Simulation summary

crystal & space group & case & method & remark & result \\
\hline
α-cristobalite SiO2(101) with 4.9 single silanols per nm² & - & band of the Si-O stretch of O bonded to Hf and Si (mixed with the Hf-O stretch of O bonded to Hf and Si; one mode per cell) at the reacting site before the step Hf-O-H* + Zr(NMe2)4 → Hf-O-Zr(NMe2)3* + HNMe2 (earlier: HfCl4 binds at O-H and loses Cl as HCl, then H2O replaces the grafted group's Cl with OH, releasing HCl (three times)), 1.6 nm² cell & DFT (PBEsol) & - & mean length of the stretching bonds 1.619 Å \\
α-In$_{2}$Se$_{3}$-type AlInSeTe$_{2}$ monolayer, atomic planes Te/Al/Se/In/Te from bottom to top & - & the polar form is the one with its fourfold metal below, uniform polarization reversal at fixed lattice, at the transition state & r²SCAN+rVV10 & not checked against measurements & longest In-Te distance (In with 4 neighbors) 2.82 Å \\
interstitial H near the interface of pseudomorphic Ge on Si(001) & - & 6.8 Å into the Si from interface 1, bonded to 2 Si at charge +1, bonded to 1 Si at charge -1 & HSE06 hybrid DFT & one site in one model; one charge is only metastable; this method missed its lab check & transition level above valence band of Si (+1/-1) 0.77 eV; transition level below conduction band of Si (+1/-1) 0.35 eV; transition level above valence band of Ge (0/-1) -0.35 eV; transition level below conduction band of Ge (0/-1) 0.79 eV; transition level above valence band of Si (0/-1) 0.61 eV; transition level below conduction band of Si (0/-1) 0.51 eV \\
a-InGaZnO$_{4}$ (6.9 OH/nm²) & - & Sn atom (in C2H7O3Sn; bonded to 3 O, and to 2 O of the surface) of the adsorbed product of the step O-Sn(OMe)3* + H2O → O-Sn(OH)(OMe)2* + MeOH (earlier: Sn(OMe)4 monomer binds at O-H and loses OMe as MeOH), at a coverage of 0.86/nm² & PBEsol ΔSCF on r²SCAN+rVV10 geometries & not checked against measurements; one small patch, and a learned potential made the glass; the surface is metastable, as it has a lower form; the product may have lower forms & core-level Sn 3d5/2 binding-energy shift (relative to Sn bonded to 4 O in gaseous Sn(OMe)4) -1.13 eV \\
gas-phase electron-impact dissociative ionization e + CoCl(CO)$_{3}$ → CoCl(CO)$_{2}$⁺ + CO + 2e & - & - & CCSD(T)//ωB97X-D3(BJ) & not checked against measurements; some of this molecule's thresholds have a large triples correction; a ground state's spin is unsure & thermochemical threshold energy at 0 K 9.71 eV \\
β-trisilicon tetranitride & P6$_{3}$/m & C$_\text{Si}$–C$_\text{Si}$ center, N↑ − N↓ equivalent to 0 μB at q = 0 and 1 μB at q = -1, higher-lying local minimum at q = 0 & HSE06 + one-dimensional multiphonon theory & one charge is never the lowest (negative U); the pair isn't bound at some charges; other routes probably dominate; such values missed their lab check badly, and real capture can be far faster & direct multiphonon capture cross-section at 300 K (electron capture at charge 0) 8.5e-22 cm²; direct multiphonon capture cross-section at 150 K (electron capture at charge 0) 8.9e-22 cm²; direct multiphonon capture cross-section at 450 K (electron capture at charge 0) 1.4e-21 cm²; direct multiphonon capture coefficient at 300 K (electron capture at charge 0) 1.2e-14 cm³/s; activation energy of the capture cross-section near 300 K (electron capture at charge 0) 0.02 eV; direct multiphonon capture cross-section at 300 K (hole capture at charge -1) 1.9e-20 cm² \\
RhF$_{6}$ + TiCl$_{4}$ → RhClF$_{5}$ + TiCl$_{3}$F ligand-exchange transition state in the gas phase & - & 2S+1 = 4 & ωB97X-D3(BJ) & - & Ti-F distance (forming bond) 1.76 Å; Ti-F Mayer bond order (forming bond) 0.96 \\
H-covered Si(110) (one H on each first-layer Si) after incorporating 2.4 HCl units per nm² of surface & - & recoil ejection of SiHCl2 from the surface, kick along the outward normal to the group SiHCl2 as a whole, which has 1 Si-Si bond to the surface and whose Si lies 1.19 Å below the highest atom, 1.25 nm² cell at 0 K, one trajectory after a recoil of 6.352 eV, the departing fragment being the kicked atoms with any ligands that hung on them, less any that have broken away & r²SCAN molecular dynamics & - & magnetic moment within the departing fragment's atomic spheres (at 145.99 fs) 0.00 μB; magnetic moment within the departing fragment's atomic spheres (at 187.79 fs) 0.00 μB \\